ZrCuAl (P-62m) by PET-OMAD-S (machine-learned potential) → formation energy -0.44 eV/atom
La3LuSc2O9 (P3m1) by HSE06 hybrid DFT → formation energy -3.51 eV/atom
AgHgAl2O4 (P-6m2) by vdW-DF-C09 → formation energy -2.10 eV/atom
KP6 (Pm-3m) by DFT-LDA → formation energy 0.47 eV/atom
AcBiK2Se4 (P2/m) by DFT (PBEsol) → formation energy -1.28 eV/atom
Au2ClF3 (C2), C2 order with 38% unlike pairs by r²SCAN+D3(BJ) (remark: doubtful: it includes the strain energy of another functional's geometry) → formation energy -0.77 eV/atom
Ag3Fe2IrNi (Cm) by SevenNet-l3i5 (machine-learned potential) → formation energy 0.27 eV/atom
ordered Ba0.5Ca2.5IrO6 (P1) by DFT (PBEsol) → formation energy -2.17 eV/atom
Mg3WPt12 (P4/mmm) by TPSS (remark: doubtful: it includes the strain energy of another functional's geometry) → formation energy -0.50 eV/atom
AgCdInSe3 (Cm), Cm chemical order, 57% hetero-pairs by TM (remark: doubtful: it includes the strain energy of another functional's geometry) → formation energy -0.36 eV/atom
TiNb2NiCu6 (P4mm) by AM05 → formation energy 0.02 eV/atom
Al2SSeTe (P1), P1 chemical order, 62% hetero-pairs by DFT-LDA (remark: doubtful: it includes the strain energy of another functional's geometry) → formation energy -0.75 eV/atom
Au3C6LiNa2 (R32) by AM05 (remark: doubtful: it includes the strain energy of another functional's geometry) → formation energy 0.32 eV/atom
CoGeTa (P4_222) by DFT (PBEsol) → formation energy -0.12 eV/atom
SSeSnZn (R3m) by DFT (PBEsol) → formation energy -0.40 eV/atom
zinc-blende stannous telluride by PBEsol+SOC (remark: doubtful: it includes the strain energy of another functional's geometry) → formation energy 0.07 eV/atom; vs lab value: SnTe (Fm-3m): formation enthalpy = -61.3 kJ/mol (298 K)